Calculated properties

## HfNi4Ga3 [No. 123]
DFT (r2SCAN) results
N(E_F) with SOC: 0.47 per eV per atom

## SbAs2Se6 [No. 15]
r2SCAN+rVV10 results
N(E_F) with SOC: 0.28 per eV per atom

## RhIrO4 [No. 65]
DFT (r2SCAN) results
N(E_F) with SOC: 0.43 per eV per atom
cohesive energy per atom with spin-orbit coupling (SOC): 4.84 eV atom⁻¹

## Pd4Pt2Ga [P1]
DFT (r2SCAN) results
N(E_F) with SOC: 0.91 per eV per atom

## Ta2VRu3 [No. 65]
DFT (r2SCAN) results
N(E_F) with SOC: 0.89 per eV per atom
cohesive energy per atom with spin-orbit coupling (SOC): 6.64 eV atom⁻¹

## Ba3BiSn2O9 [No. 164]
DFT (r2SCAN) results
N(E_F) with SOC: 0.08 per eV per atom

## TiNbSb [No. 139]
DFT (r2SCAN) results
N(E_F) with SOC: 0.60 per eV per atom

## Ca2Rh3IrSb4 [No. 115]
DFT (r2SCAN) results
N(E_F) with SOC: 0.55 per eV per atom

## Y5Al2Bi2 [No. 64]
r2SCAN+rVV10 results
N(E_F) with SOC: 0.32 per eV per atom

## CaInSn2 [No. 123]
DFT (r2SCAN) results
N(E_F) with SOC: 0.44 per eV per atom

## Y3Ir2Pd [No. 65]
DFT (r2SCAN) results
N(E_F) with SOC: 0.39 per eV per atom

## Mg3Au7 [No. 12]
DFT (r2SCAN) results
N(E_F) with SOC: 0.28 per eV per atom

## RaSrPdO2F2 [No. 107]
DFT (r2SCAN) results
N(E_F) with SOC: 0.20 per eV per atom

## UCrC2 [No. 62]
DFT (r2SCAN) results
N(E_F) with SOC: 0.60 per eV per atom

## Sc4Sb3 [No. 220]
DFT (r2SCAN) results
N(E_F) with SOC: 0.35 per eV per atom

## Ca5Pd2Bi [No. 140]
DFT (r2SCAN) results
N(E_F) with SOC: 0.53 per eV per atom